First-principles data

Q: What does r2SCAN meta-GGA give for F substituting for N in a TiN(001)/monoclinic HfO$_2$(010)/TiN(001) stack carrying 3.7 extra O atoms per nm² (outermost electrode layer at interface 1, site coordinated by 5 Ti, 9.4×10¹³ cm⁻²) (remark: one site in one model)?
A: The closest-neighbor bond length of the F atom, to Ti is 2.25 Å and the Bader charge on F is -0.87 e.